DFT results

Cs3NiO2(O2) [P-1, no. 2]
functional: r2SCAN+U
calculated density: 4.83 g/cc
formation energy with respect to competing phases: 35 meV per atom
density of states at the Fermi level: 0.33 per eV per atom

Cr2Te2Cl [Pnma]
functional: r2SCAN+rVV10
calculated density: 5.53 g/cc
formation energy with respect to competing phases: 54 meV per atom
cohesive energy per atom: 3.46 eV/atom
density of states at the Fermi level: 0.31 per eV per atom

cesium palladium fluoride CsPd2F5 [Imma, no. 74]
functional: r2SCAN
calculated density: 5.32 g/cc
formation energy with respect to competing phases: -10 meV per atom
cohesive energy per atom: 3.54 eV/atom

mercury gold tin telluride HgAu2SnTe4 [Pc, no. 7]
functional: r2SCAN+rVV10
calculated density: 7.76 g/cc
formation energy with respect to competing phases: 89 meV per atom
cohesive energy per atom: 2.79 eV/atom

Ca4P2O [I4/mmm, no. 139]
functional: r2SCAN+rVV10
calculated density: 2.64 g/cc
formation energy with respect to competing phases: -42 meV per atom
cohesive energy per atom: 4.62 eV/atom

intermetallic LaAu2 [Fd-3m, no. 227]
functional: PBE
calculated density: 12.82 g/cc
formation energy with respect to competing phases: 257 meV per atom
cohesive energy per atom: 4.00 eV/atom
density of states at the Fermi level: 1.08 per eV per atom

KMn(SeO4)2 [P-1, no. 2]
functional: r2SCAN
calculated density: 3.56 g/cc
formation energy with respect to competing phases: 33 meV per atom
cohesive energy per atom: 3.88 eV/atom

Mn9Be5Si13 [I4mm]
functional: PBEsol
calculated density: 5.33 g/cc
density of states at the Fermi level: 0.29 per eV per atom